Computed values

Task: estimate the HSE result for NbTiLu$_2$O$_7$ [Cmcm].
Answer: maximum atom-resolved spin moment 0.922 μB

Task: estimate the r2SCAN+SOC result for UCs$_2$Cl$_6$ [P$\bar{3}$m1].
Answer: maximum atom-resolved spin moment 1.898 μB and maximum absolute site-resolved orbital moment m$_{orb}$ 1.089 μB

Q: What does MGGAC give for LiNbO3-type NiTiO$_3$ (remark: not the ground state)?
A: The maximum atom-resolved spin moment is 1.692 μB.
As measured, NiTiO3 (ilmenite, R-3) has an ordered moment of 2.25 μB (for Ni).

Task: estimate the GGA-PBEsol result for CoNa2F2Cl2 [No. 12] (two-up, two-down spin sequence).
Answer: maximum atom-resolved spin moment 2.547 μB

Q: What does rev-vdW-DF2 give for HoSCl [Pmmn] (8 GPa) (remark: doubtful: the cells may be in different spin or electronic states, so their differences needn't come from the stated change)?
A: The maximum atom-resolved spin moment is 3.741 μB.

Q: What does HSE give for Bi$_2$FeO$_6$ [Pnnm] (10 GPa)?
A: The maximum atom-resolved spin moment is 1.061 μB.

Task: estimate the AM05 result for CuSO$_4$ [I$\bar{4}$] (lattice fixed to that of AgSO$_4$).
Answer: maximum atom-resolved spin moment 0.549 μB
In experiments on unstrained CuSO4 (CuSO4 type, Pnma), the ordered moment is 0.8 μB (for Cu, neutron diffraction).

Task: estimate the DFT-LDA result for CrLiSe$_2$ [P$\bar{3}$m1].
Answer: maximum atom-resolved spin moment 2.783 μB

Task: estimate the HSE result for Mn$_2$GeBr$_6$ [P$\bar{3}$1c].
Answer: maximum atom-resolved spin moment 4.562 μB

Q: What does HSE give for MnO [P6$_3$mc]?
A: The maximum atom-resolved spin moment is 4.552 μB.
In experiments on MnO (Fm-3m), the ordered moment is 4.79 μB (for Mn).

Q: What does r2SCAN0 give for IrBaK$_2$O$_4$ [I$\bar{4}$m2]?
A: The maximum atom-resolved spin moment is 1.781 μB.

Q: What does HSEsol give for AgCuTiF$_8$ [P3m1] (16 GPa) (remark: doubtful)?
A: The maximum atom-resolved spin moment is 0.863 μB.